Simulation summary

Q: What does r2SCAN-D4//ωB97X-D3(BJ) give for the gas-phase dissociative electron attachment e⁻ + IrCp(CO)(N2) → Ir(CO)(N2) + Cp⁻ (remark: not checked against measurements)?
A: The thermochemical threshold energy at 0 K is 1.75 eV.

Q: What does CCSD(T)//ωB97X-D3(BJ) give for the gas-phase dissociative ionization e⁻ + AsO(OH) → AsO⁺ + OH + 2 e⁻ (remark: not checked against measurements)?
A: The thermochemical threshold energy at 0 K is 12.21 eV.

Q: What does CCSD(T)//ωB97X-D3(BJ) give for the polar dissociation of an isolated CrO2Cl molecule to CrOCl⁺ and O⁻ by electron impact (remark: not checked against measurements; some of this molecule's thresholds have a large triples correction; spin-contaminated; a ground state's spin is unsure)?
A: The thermochemical threshold energy at 0 K is 12.54 eV.

Task: estimate the CCSD(T)//ωB97X-D3(BJ) result for the gas-phase dissociative electron attachment e⁻ + InMe2(PH3) → InMe(PH3) + CH3⁻ (remark: not checked against measurements).
Answer: thermochemical threshold energy at 0 K 1.08 eV

Q: What does B2GP-PLYP-D3(BJ)//ωB97X-D3(BJ) give for the gas-phase ion-pair formation e⁻ + SnCl3(OH) → SnCl2(OH)⁺ + Cl⁻ + e⁻ (remark: not checked against measurements)?
A: The thermochemical threshold energy at 0 K is 8.51 eV.

Q: What does ωB97M-V//ωB97X-D3(BJ) give for the gas-phase dissociative electron attachment e⁻ + RhCp(CO) → RhCp⁻ + CO (remark: not checked against measurements; a ground state's spin is unsure)?
A: The thermochemical threshold energy at 0 K is 1.19 eV.

Task: estimate the B2GP-PLYP-D3(BJ)//ωB97X-D3(BJ) result for the Zr(OH)2⁻ + O dissociation channel of electron attachment to an isolated ZrO(OH)2 molecule (remark: not checked against measurements).
Answer: thermochemical threshold energy at 0 K 7.01 eV

Q: What does PBE0-D3(BJ)//ωB97X-D3(BJ) give for the gas-phase dissociative ionization e⁻ + Fe(NO) → Fe + NO⁺ + 2 e⁻ (remark: not checked against measurements; a ground state's spin is unsure)?
A: The thermochemical threshold energy at 0 K is 10.93 eV.

Task: estimate the ωB97M-V//ωB97X-D3(BJ) result for the polar dissociation of an isolated CH2CHO molecule to C2H3⁺ and O⁻ by electron impact (parent molecule: vinoxy radical) (remark: not checked against measurements).
Answer: thermochemical threshold energy at 0 K 12.50 eV

Q: What does ωB97M-V//ωB97X-D3(BJ) give for the gas-phase dissociative electron attachment e⁻ + LaCp → La⁻ + Cp (remark: not checked against measurements; a ground state's spin is unsure; spin-contaminated; an atom's spin-orbit lowering may be too small)?
A: The thermochemical threshold energy at 0 K is 3.87 eV.

Q: What does B2GP-PLYP-D3(BJ)//ωB97X-D3(BJ) give for the gas-phase ion-pair formation e⁻ + TaCl5 → TaCl4⁺ + Cl⁻ + e⁻ (remark: not checked against measurements)?
A: The thermochemical threshold energy at 0 K is 7.24 eV.

Q: What does ωB97M-V//ωB97X-D3(BJ) give for the gas-phase dissociative electron attachment e⁻ + FeCp(SiH3)(CO)2 → Fe(SiH3)(CO)2 + Cp⁻ (remark: not checked against measurements; the double hybrid and the other functionals disagree; a ground state's spin is unsure)?
A: The thermochemical threshold energy at 0 K is 2.40 eV.

Task: estimate the CCSD(T)//ωB97X-D3(BJ) result for the process e⁻ + SnH2(NH3) → SnH(NH3)⁻ + H (DEA, gas phase, product anion as loosely associated fragments) (remark: not checked against measurements).
Answer: thermochemical threshold energy at 0 K 2.00 eV

Task: estimate the CCSD(T)//ωB97X-D3(BJ) result for the gas-phase DEA channel As(SiH3) + e⁻ → As⁻ + SiH3 (remark: not checked against measurements).
Answer: thermochemical threshold energy at 0 K 1.59 eV

Task: estimate the B2GP-PLYP-D3(BJ)//ωB97X-D3(BJ) result for the polar dissociation of an isolated LaCl3 molecule to LaCl2⁺ and Cl⁻ by electron impact (remark: not checked against measurements).
Answer: thermochemical threshold energy at 0 K 7.68 eV

Task: estimate the CCSD(T)//ωB97X-D3(BJ) result for the gas-phase dissociative ionization e⁻ + AsH2Ph → AsH2 + Ph⁺ + 2 e⁻ (remark: not checked against measurements).
Answer: thermochemical threshold energy at 0 K 11.34 eV